At the hybrid DFT (HSE06) level, the complex formed by interstitial O and interstitial O (Oᵢ–Oᵢ) in 4H-SiC [P6₃mc] shows a binding energy of the complex (isolated defects minus complex) for Oᵢ⁰ + Oᵢ⁰ → (Oᵢ–Oᵢ)⁰ of 1.14 eV and a binding energy of the complex (isolated defects minus complex) for Oᵢ²⁻ + Oᵢ⁰ → (Oᵢ–Oᵢ)²⁻ of 1.38 eV.
At the hybrid DFT (HSE06) level, the complex formed by interstitial F and Li substituting for Ga (Fᵢ–Li_Ga) in GaN (remark: Li_Ga–F_i(0) can rearrange into a lower defect; Li_Ga–F_i can rearrange into a lower defect; F_i can rearrange into a lower defect) shows a binding energy of the complex (isolated defects minus complex) for neutral pair from neutral constituents of 2.57 eV.
At the PBE0 level, the complex formed by the O self-interstitial and S substituting for O (Oᵢ–S_O) in monoclinic HfO₂ (remark: S_O–O_i(+4) has rearranged away from the named sites) shows a binding energy of the complex (isolated defects minus complex) for S_O⁴⁺ + Oᵢ⁰ → (S_O–Oᵢ)⁴⁺ of 3.63 eV.
At the PBE0 level, the complex formed by Si substituting for Ge and N substituting for O (SiGe–NO) in argutite (GeO₂) shows a binding energy of the complex (isolated defects minus complex) for N_O⁰ + Si_Ge⁰ → (N_O–Si_Ge)⁰ of 0.07 eV and a binding energy of the complex (isolated defects minus complex) for N_O¹⁻ + Si_Ge⁰ → (N_O–Si_Ge)¹⁻ of -0.13 eV.
At the hybrid DFT (HSE06) level, the complex formed by the Zr vacancy and Ta substituting for Hf (VZr–TaHf) in ZrHfO₄ [Pc] (ordered alloy structure) (remark: the host may rearrange around Ta_Hf–v_Zr(0); Ta_Hf–v_Zr can rearrange into a lower defect; the host may rearrange around v_Zr(-1); v_Zr can rearrange into a lower defect) shows a binding energy of the complex (isolated defects minus complex) for Ta_Hf¹⁺ + V_Zr¹⁻ → (Ta_Hf–V_Zr)⁰ of 0.51 eV.
According to hybrid DFT (HSE06), the complex formed by Si on the Hf site and N substituting for O (SiHf–NO) in HfSiO₄ [I4₁/amd] has a binding energy of the complex (isolated defects minus complex) for EF = Ev + Eg/2 of 0.89 eV, a binding energy of the complex (isolated defects minus complex) for n-type limit, EF = Ec of -0.23 eV and a binding energy of the complex (isolated defects minus complex) for neutral pair from neutral constituents of 0.78 eV.
At the hybrid DFT (HSE06) level, the complex formed by interstitial H and S substituting for O (Hᵢ–S_O) in β-Ga₂O₃ [C2/m] (remark: S_O–H_i(+5) may not be converged; the host may rearrange around S_O–H_i(+5); S_O(+4) may not be converged; the host may rearrange around S_O(+4)) shows a binding energy of the complex (isolated defects minus complex) for S_O⁴⁺ + Hᵢ¹⁺ → (S_O–Hᵢ)⁵⁺ of -1.00 eV.
According to DFT (r2SCAN), the complex formed by Sc substituting for Zr and Al substituting for Zr (ScZr–AlZr) in monoclinic ZrO₂ has a binding energy of the complex (isolated defects minus complex) for Al_Zr¹⁻ + Sc_Zr¹⁻ → (Al_Zr–Sc_Zr)²⁻ of -0.09 eV.
At the PBE0 level, the complex formed by Zr substituting for Si and F substituting for O (ZrSi–FO) in quartz (SiO₂) [P3₂21] shows a binding energy of the complex (isolated defects minus complex) for F_O¹⁺ + Zr_Si⁰ → (F_O–Zr_Si)¹⁺ of 1.06 eV and a binding energy of the complex (isolated defects minus complex) for F_O¹⁻ + Zr_Si⁰ → (F_O–Zr_Si)¹⁻ of 0.92 eV.
At the hybrid DFT (HSE06) level, the complex formed by substitutional Pt and substitutional Ge (PtSi–GeSi) in Si shows a binding energy of the complex (isolated defects minus complex) for p-type limit, EF = Ev of -0.01 eV, a binding energy of the complex (isolated defects minus complex) for EF = Ev + Eg/2 of -0.08 eV, a binding energy of the complex (isolated defects minus complex) for n-type limit, EF = Ec of -0.14 eV and a binding energy of the complex (isolated defects minus complex) for neutral pair from neutral constituents of -0.08 eV.
According to hybrid DFT (HSE06), the complex formed by N substituting for P and Mg substituting for In (NP–MgIn) in InP has a binding energy of the complex (isolated defects minus complex) for Mg_In¹⁻ + N_P⁰ → (Mg_In–N_P)¹⁻ of 0.39 eV.
According to DFT (r2SCAN), the complex formed by interstitial H and Zn on the Ga site (Hᵢ–Zn_Ga) in ZnGaInO₄ [P2/m] (ordered alloy structure) has a binding energy of the complex (isolated defects minus complex) for Zn_Ga¹⁻ + Hᵢ¹⁺ → (Zn_Ga–Hᵢ)⁰ of 0.60 eV.